Calculated properties

ε-silver vanadium oxide, for T = 300 K by DFT-r2SCAN => 50% quantile of the κ_L-weighted phonon frequency distribution 104 cm⁻¹, 90% quantile of the κ_L-weighted phonon frequency distribution 518 cm⁻¹
calcium hafnium vanadium oxide (CaHfV2O8) (space group I-4m2) by DFT-r2SCAN => elastic modulus c11 274 GPa, elastic modulus c12 56.1 GPa, elastic modulus c13 94.2 GPa, elastic modulus c33 357 GPa, elastic modulus c44 49.4 GPa, elastic modulus c66 23.7 GPa
NH6InP2O6 (space group P63mc), free carriers (electrons) by r²SCAN with spin–orbit coupling => highest power factor normalised by the relaxation time at 300 K 4.6 ×10¹⁰ W/(m K² s), highest power factor normalised by the relaxation time at 600 K 13 ×10¹⁰ W/(m K² s), highest power factor normalised by the relaxation time at 900 K 22 ×10¹⁰ W/(m K² s)
LiSrN (space group P42/mmc) by DFT-r2SCAN => Li root mean square displacement (1D RMSD) at 0 K 0.085 angstrom, Sr root mean square displacement (1D RMSD) at 0 K 0.041 angstrom, N root mean square displacement (1D RMSD) at 0 K 0.065 angstrom
DyNiSb (space group F-43m), electrons by DFT-HSE06 => highest power factor normalised by the relaxation time at 300 K 21 ×10¹⁰ W/(m K² s), highest power factor normalised by the relaxation time at 600 K 53 ×10¹⁰ W/(m K² s), highest power factor normalised by the relaxation time at 900 K 89 ×10¹⁰ W/(m K² s)
C4H5AgN2 (space group P21/c), electrons by r²SCAN with spin–orbit coupling => Seebeck coefficient S at T = 300 K and doping concentration 1e+18 cm⁻³ -687 μV/K, Seebeck coefficient S at T = 300 K and doping concentration 1e+19 cm⁻³ -490 μV/K, Seebeck coefficient S at T = 300 K and doping concentration 1e+20 cm⁻³ -295 μV/K, Seebeck coefficient S at T = 300 K and doping concentration 1e+21 cm⁻³ -114 μV/K
barium strontium telluride (Ba2SrTe3) (space group P-3m1) by r²SCAN with spin–orbit coupling => Seebeck coefficient S (undoped, DOS scattering, 900 K) -330 μV/K
Ru7B3 (space group P63mc), at 300 K by DFT-r2SCAN (remark: metallic, and in good metals electrons carry most of the heat; the lattice part leaves out scattering by electrons, so may be too high) => electronic thermal conductivity κ_e at 300 K estimated using the Wiedemann-Franz law 5.3 W/m·K, lattice thermal conductivity along the a axis 3.7 W/m·K, phonon thermal conductivity along b 3.7 W/m·K, c-axis phonon thermal conductivity k_ph 4.5 W/m·K